Calculated properties

TiZrSnS6 [R-3, no. 148], R-3 order with 100% unlike pairs / r²SCAN+rVV10 / density ρ: 3.791 g/cm3 / ⟨d_NN⟩: 2.476 Å / lattice parameter a: 6.229 Å / lattice parameter c: 35.21 Å
Cu3Au-type PtNi3 / PET-OMat-S (machine-learned potential) / cell volume per atom: 12.1 Å^3/atom
HfTiS3Se [Cm, no. 8] / HSE06+D3 / shortest Ti nearest-neighbour distance: 2.426 Å / maximum distance from Ti to its first-shell neighbors: 2.564 Å
CoNi [R-3m] / optB86b-vdW / N(E) within ~0.2 eV of E_F: 1.118 states/eV per atom / mean carrier speed at the Fermi energy: 3.326 10⁵ m/s / near-E_F spin polarization: -72.02 % / largest atomic spin magnetic moment: 1.599 μ_B / relative energy E_rel (reference: P4/nmm structure): 9.84 meV per atom [experiment: CoNi (Fm-3m): ordered moment = 1.8 μB (for Co, neutron diffraction)]
Ir7Hg [Fm-3m, no. 225], -1.5% biaxial strain in the (111) plane / MVS / N(E) within ~0.2 eV of E_F: 0.804 states/eV per atom
ordered Ti0.5Zr0.5O2 [C2/m, no. 12], -3% uniaxial strain along [001] / PET-OMat-S (machine-learned potential) / cell volume per atom: 13.5 Å^3/atom
In2B4PSb5 [P3m1, no. 156], -1.5% biaxial strain in the (0001) plane / r²SCAN+rVV10 / ε_⊥ (normal to the (0001) plane): 2.485 %
MgLiCuGeSTe3 [P1] / HSE06 / strong-absorption onset (α = 10 μm⁻¹): 2.289 eV / 589 nm reflectivity: 25.80 % / real part of the complex refractive index at 589 nm: 3.026 / optical extinction coefficient at a wavelength of 589 nm: 0.323 / real part of the complex refractive index at 193 nm: 2.300 / optical extinction coefficient at a wavelength of 193 nm: 1.929
Rb2InH5 [P4/mmm, no. 123], on the lattice of K2InH5 / r2SCAN / Hill-averaged shear modulus G_H: 15.41 GPa / Hill-averaged Young's modulus: 38.65 GPa / elastic modulus C11: 47.42 GPa / elastic modulus C12: 3.88 GPa / elastic modulus C13: 18.14 GPa
SrZnSi2O6 [R-3, no. 148] / LDA / electron effective mass: 0.52 m₀
Ho2CN2O2 [P-3m1], at 10 GPa / PBEsol / net magnetization: 1.14 μB/atom
BaLaMn2S5 [P4/mmm, no. 123], -1.5% biaxial strain in the (001) plane / r2SCAN / N(E) within ~0.2 eV of E_F: 0.181 states/eV per atom / near-E_F spin polarization: 63.14 % / largest atomic spin magnetic moment: 3.897 μ_B
Mg4Zn3CdSe8 [C2, no. 5], +1.5% uniaxial strain along [001] / r²SCAN0 / computed minimum direct energy gap: 3.816 eV
Cu3BS4 [I-42m, no. 121] / r2SCAN / N(E) within ~0.2 eV of E_F: 0.606 states/eV per atom
Nb2Fe3Sn2 [R3m, no. 160] / AM05 / directional harmonic mean hole mass ⟨1/m_h*⟩⁻¹: 1.132 m₀
CaAgAuSiTe3Se [P1, no. 1] / PBEsol / formation energy from the elements: -0.44 eV/atom
ScSeCl7 [P1, no. 1] / HSE06+D3(BJ) / computed band gap E_g: 4.18 eV
Na5AgAs2 [R-3m, no. 166] / PET-OMat-S+D3(BJ) (machine-learned potential) / cell volume per atom: 22.6 Å^3/atom
PtGeO [Pca21, no. 29] / mBJ / electron effective mass: 0.32 m₀
PdPbF6 [R-3m, no. 166] / N12 / Hill-averaged shear modulus G_H: 12.76 GPa / Hill-averaged Young's modulus: 35.73 GPa / elastic modulus C11: 64.22 GPa / elastic modulus C12: 54.69 GPa / elastic modulus C13: 45.66 GPa
WNi2Zn3 [P4/mmm, no. 123] / r2SCAN / cell volume per atom: 12.6 Å^3/atom
Sc6AsN5 [P31m, no. 157], +1% biaxial strain in the (0001) plane, other dimensions held / DD-r²SCANH / computed minimum direct energy gap: 3.010 eV
HfPtTe4 [C2/m, no. 12] / r²SCAN+D3(BJ) / cell volume per atom: 29.4 Å^3/atom
Ta2Ni3 [P4/nmm, no. 129], +0.5% biaxial strain in the (001) plane / SevenNet-l3i5 (machine-learned potential) / cell volume per atom: 13.7 Å^3/atom